Relaxed structures from a DFT study of Gd on In's site in In3AlAs4 (P-43m)

They can include metastable forms and reference structures, such as a clean host or a free molecule. Learned potentials proposed many of the starting structures, and made any amorphous part.

A periodic cell (Al6As24GdIn17, charge +4, net moment 2 μB), relaxed in DD-RSH-CAM:
48
Lattice="-5.9727 -5.9727 5.9727 -5.9727 5.9727 5.9727 -5.9727 0 -11.9455" pbc="T T T"
As -7.364 -1.297 -10.404
In -9.11 -0.143 -8.667
As -7.287 1.477 -7.298
In -8.861 -2.903 -5.97
Al -5.869 0.043 -5.888
In -8.933 2.964 -5.897
As -7.29 -1.419 -4.532
As -13.286 -1.338 -4.474
As -10.531 1.438 -4.464
As -10.296 -4.335 -4.285
Gd -13.182 -4.092 -4.081
In -8.98 -0.138 -3.054
In -5.868 -2.914 -2.922
In -14.914 0.036 -2.94
In -2.926 0.051 -2.947
In -6.04 2.904 -2.933
In -11.849 3.097 -2.928
As -10.897 -2.563 -2.602
As -13.334 1.489 -1.457
As -16.397 -1.448 -1.396
As -4.488 -1.331 -1.378
As -7.484 1.325 -1.387
As -10.455 4.598 -1.351
In -8.984 -3.017 -0.14
In -8.88 3.045 0.011
Al -5.914 0.055 0.056
Al -12.231 0.382 0.379
As -7.454 -1.4 1.349
As -10.467 -4.454 1.468
As -13.368 -1.438 1.474
As -10.417 1.506 1.474
As -4.387 1.489 1.495
As -7.344 4.595 1.476
In -6.034 -2.99 2.917
In -8.913 0.011 2.997
In -5.94 3.01 3
In -14.804 -0.015 3.141
As -10.671 -1.29 4.445
As -13.246 1.476 4.569
As -7.402 1.495 4.552
As -7.386 -4.445 4.665
As -4.715 -1.529 4.69
In -9.11 -2.706 5.839
Al -5.925 5.891 5.883
Al -6.002 0.117 5.999
In -8.904 3.093 5.996
Al -11.905 0.09 6.08
As -10.424 1.501 7.445

A periodic cell (Al6As24GdIn17, charge -2), relaxed in DD-RSH-CAM:
48
Lattice="-5.9727 -5.9727 5.9727 -5.9727 5.9727 5.9727 -5.9727 0 -11.9455" pbc="T T T"
As -7.332 1.33 -7.134
In -9.023 -2.899 -6.092
In -8.89 2.995 -5.917
Al -6 -0.119 -5.783
As -10.4 -4.699 -4.73
As -10.549 1.495 -4.585
As -7.494 -1.521 -4.445
As -4.606 1.385 -4.417
Gd -12.2 -3.182 -3.256
In -9.138 -0.05 -2.994
In -11.983 3.017 -2.996
In -2.993 0.02 -2.891
In -5.926 3.007 -2.821
As -7.538 1.39 -1.49
As -10.696 -1.497 -1.44
As -4.608 -1.446 -1.395
As -13.379 1.457 -1.42
As -10.556 4.538 -1.378
Al -6.233 -0.115 -0.051
In -9.125 -3.034 0.015
Al -11.952 0.011 0.03
In -8.991 2.956 0.03
As -4.817 1.299 1.266
As -7.466 4.598 1.413
As -7.566 -1.518 1.463
As -13.311 -1.441 1.517
As -10.542 1.41 1.493
In -2.682 0.495 2.64
In -5.991 2.983 2.832
In -5.934 -2.86 3.027
In -14.937 -0.032 3.011
In -9.049 -0.073 3.092
In -11.992 2.932 3.051
As -4.342 -1.2 4.309
As -7.432 1.516 4.428
As -7.286 -4.562 4.52
As -13.438 1.41 4.609
As -10.386 -1.57 4.79
Al -5.865 0.151 5.737
Al -5.846 5.83 5.802
Al -11.936 -0.03 5.963
In -8.982 2.963 5.981
In -8.67 -3.278 6.399
As -7.29 -1.102 7.212
As -7.36 4.553 7.305
As -10.59 1.47 7.413
In -8.912 0.072 8.868
As -10.378 -1.549 10.343

A periodic cell (Al6As24GdIn17, charge +3, net moment 1 μB), relaxed in DD-RSH-CAM with forces of up to 0.14 eV/Å left:
48
Lattice="-5.9727 -5.9727 5.9727 -5.9727 5.9727 5.9727 -5.9727 0 -11.9455" pbc="T T T"
As -7.381 -1.297 -10.391
In -9.092 -0.093 -8.66
As -7.298 1.473 -7.274
In -8.866 -2.882 -5.955
Al -5.857 0.041 -5.879
In -8.953 2.967 -5.905
As -7.276 -1.405 -4.532
As -13.328 -1.314 -4.508
As -10.543 1.448 -4.494
As -10.23 -4.23 -4.157
Gd -13.075 -3.998 -4.002
In -9.07 -0.197 -3.083
In -14.921 0.047 -2.959
In -5.898 -2.931 -2.913
In -2.927 0.027 -2.934
In -6.038 2.872 -2.942
In -11.844 3.092 -2.938
As -10.598 -2.413 -2.407
As -13.353 1.501 -1.459
As -16.406 -1.44 -1.412
As -4.5 -1.347 -1.372
As -7.519 1.294 -1.433
As -10.444 4.604 -1.365
In -9.067 -3.043 -0.209
Al -5.952 0.044 0.042
In -8.882 3.024 -0.011
Al -12.238 0.37 0.356
As -7.496 -1.434 1.308
As -10.436 -4.482 1.487
As -13.361 -1.452 1.461
As -10.436 1.503 1.466
As -4.389 1.471 1.475
As -7.349 4.579 1.47
In -6.052 -2.966 2.904
In -8.93 -0.014 2.975
In -5.933 2.994 2.976
In -14.757 -0.01 3.151
As -10.664 -1.332 4.441
As -7.419 1.497 4.518
As -13.221 1.456 4.624
As -7.388 -4.434 4.664
As -4.712 -1.514 4.671
Al -6.009 5.842 5.839
In -9.094 -2.706 5.876
Al -6.029 0.125 5.977
In -8.913 3.076 5.996
Al -11.88 0.051 6.077
As -10.447 1.506 7.449
